DFT results

KAu2AsS4 in #23 was studied in r2SCAN+rVV10, where its average electron effective mass equals 1.20 m_e.
CsRb2ZnCl5 in #140 was studied in r2SCAN+rVV10, where its average electron effective mass equals 0.47 m_e.
Within r2SCAN+rVV10, C16H19NO2S in #2 is found to have an average electron effective mass of 16.00 m_e.
CaV2O6 in C2/m was studied in DFT (r2SCAN), where its average electron effective mass equals 3.00 m_e.
Within DFT (r2SCAN), KHf(CO3)(PO4) in #4 is found to have an average electron effective mass of 5.80 m_e.
Ta2S3 in #182 was studied in DFT (r2SCAN), where its average electron effective mass equals 0.70 m_e.
Cs2KTlF6 in Fm-3m was studied in DFT (r2SCAN), where its average electron effective mass equals 0.88 m_e.
ordered FeTe0.75Se0.25 in #1 was studied in r2SCAN+rVV10, where its average electron effective mass equals 4.00 m_e.